DFT results

Zr2NbVO8F2 in Cm
functional: PBEsol
remark: doubtful
electron effective mass m*: 1.88 m_0

C12H30I4N2 in C2/m, at 1.5 GPa
functional: r²SCAN
electron effective mass m*: 2.04 m_0

CdCa$_{2}$PSb in Cmc2$_{1}$, under uniaxial strain of +1% in the [100] direction
functional: r²SCAN
remark: doubtful
electron effective mass m*: 0.20 m_0

MnMgTeO$_{6}$ in P312
functional: LDA
remark: not the ground state
electron effective mass m*: 0.89 m_0